Crystal & Symmetry & Method & Remark & Result \\
\hline
Sn$_{7}$Si & I$\bar{4}$2m & GFN1-xTB (tight binding) & doubtful: the cell and its end members may not have kept one structure & enthalpy of mixing ΔH$_{mix}$ with respect to pure I41/amd tin and I41/amd silicon -208.3 meV per atom \\
TiNiSi & F$\bar{4}$3m & PBE & without LO-TO splitting & highest-frequency Γ mode without LO–TO splitting 329 cm^-1 \\